DFT (r2SCAN) predicts that Al2 Th3 in P4/mbm has a width of the hyperbolic region of 0.00 eV and a mean interband ε″ (800–2500 nm) of 60.
DFT (r2SCAN) predicts that Ga4 Mg1 Pt3 Sr2 in P-4m2 has an avg. Bader vol. (Sr) of 18.2 Å^3, an avg. Bader vol. (Mg) of 6.9 Å^3, an avg. Bader vol. (Pt) of 28.6 Å^3 and an avg. Bader vol. (Ga) of 18.7 Å^3.
DFT (r2SCAN) gives Cu1 Mg3 Y2 in R-3m an interband imaginary permittivity ε″ at 3 eV of 10 and an interband imaginary permittivity ε″ at 5 eV of 4.8.
DFT (r2SCAN) gives MgGaSi in Pnma an electric field gradient Vzz at Mg of 0.50 ×10²¹ V/m², an EFG asymmetry parameter η at the Mg site of 0.33, a Mg quadrupolar coupling magnitude of 2.39 MHz, a highest-frequency Mg NQR line of 0.704 MHz, an electric field gradient Vzz at Ga of -1.96 ×10²¹ V/m² and an EFG asymmetry parameter η at the Ga site of 0.93.
DFT (r2SCAN) gives Au1 Ga2 Mg1 Sr1 in Imm2 (remark: metallic, and in good metals electrons carry most of the heat) a ratio of bulk modulus to shear modulus of 1.94, a compressional wave velocity of 3.90 km/s, a transverse sound velocity of 2.15 km/s, an average sound velocity of 2.40 km/s, a Debye temperature θD of 255 K and a minimum lattice thermal conductivity κ_min of 0.58 W/m-K.
r2SCAN+U predicts that F6 Fr2 Rb1 V1 in R-3m has a ΔE_hull of 0.0 meV/atom, a calculated density of 5.73 g/cc and an energy of formation including the spin-orbit interaction of -3.145 eV per atom.
DFT (r2SCAN) gives La2NiAu in Pmc21 a theoretical band gap with SOC of 0.00 eV.
r2SCAN shifted to the HSE06 gap gives Lu6 O12 Se1 in R-3 a RI (long-wavelength limit) of 1.98, an optical permittivity ε_opt of 3.91, a 589 nm refractive index of 2.01, a birefringence in the long-wavelength limit of 0.005, a refractive-index anisotropy at 589 nm of 0.000 and an Abbe's number of 41.
r2SCAN+SOC gives F2 Mg1 Mn2 O8 P2 in P1 a MAE density of 0.45 MJ/m³, a magnetocrystalline anisotropy (MCA) of 0.25 meV per magnetic atom, an anisotropy field of 2.1 T, a magnetic hardness parameter of 1.43, an upper bound on (BH)_max of 55 kJ/m³ and a magnetic polarization J (spin only) of 0.53 T.
DFT (r2SCAN) predicts that Y4GaSb in C2/c has a shortest Y–Ga bond length of 2.98 Å and a shortest Y–Sb bond length of 3.12 Å.
r2SCAN+rVV10 gives C26H26Cu2N8O8 in P-1 a nitrogen 2p occupation number per atom of 3.3, a VBM-referenced center of mass of the occupied N 2p partial DOS of -5.53 eV, a hydrogen 1s occupation number per atom of 0.7 and a VBM-referenced center of mass of the occupied H 1s partial DOS of -6.50 eV.
DFT (r2SCAN) gives Fe6CoGe in R-3m a ΔHf of -0.1 eV per atom.